Computed values

At the WC level, PuGa2 in P6/mmm shows a density of states within about 0.2 eV of the Fermi level of 1.929 states/eV per atom, a mean Fermi velocity of 1.499 10⁵ m/s, a spin polarisation near the Fermi level of 68.47 % and a largest spin moment on one atom of 4.969 μB.
At the OFR2 level, cubic TiNi<sub>4</sub>Au in F-43m (at 7.5 GPa) shows a density of states within about 0.2 eV of the Fermi level of 0.609 states/eV per atom.
At the BEEF-vdW level, Y2ZnN in Cmcm (on the lattice of In2ZnN) shows a density of states within about 0.2 eV of the Fermi level of 0.476 states/eV per atom.
At the HSE06 level, monoclinic Ni<sub>4</sub>In<sub>2</sub>SnSb in Pm shows a density of states within about 0.2 eV of the Fermi level of 0.323 states/eV per atom.
At the r2SCAN level, L21 GdAg<sub>2</sub>In (+4.5% shear strain between [110] and [001]) shows a density of states within about 0.2 eV of the Fermi level of 0.341 states/eV per atom, a mean Fermi velocity of 7.152 10⁵ m/s, a spin polarisation near the Fermi level of -17.71 %, a largest spin moment on one atom of 7.140 μB, an energy relative to the unstrained cell of 5.669 meV/atom and a shear stress of 1.865 GPa.
At the PBEsol level, rhombohedral TiVN<sub>2</sub> in R-3m (+1.2% uniaxial strain along [11-20]) shows a density of states within about 0.2 eV of the Fermi level of 0.535 states/eV per atom, a mean Fermi velocity of 4.725 10⁵ m/s, an energy relative to the unstrained cell of 1.823 meV/atom and a uniaxial stress, positive in tension of 5.446 GPa.
At the r2SCAN level, Pd2NiGa in P4/mmm shows a density of states within about 0.2 eV of the Fermi level of 0.642 states/eV per atom, a mean Fermi velocity of 3.170 10⁵ m/s, a spin polarisation near the Fermi level of -65.68 %, a shear modulus (Hill average) of 63.92 GPa, a Young's modulus (Hill average) of 171.7 GPa and an elastic constant C11 of 251.2 GPa.
At the vdW-DF2 level, monoclinic CoNi<sub>2</sub> in C2/m (-1% uniaxial strain along [010]) shows a density of states within about 0.2 eV of the Fermi level of 1.052 states/eV per atom, a spin polarisation near the Fermi level of -70.95 % and a largest spin moment on one atom of 1.592 μB.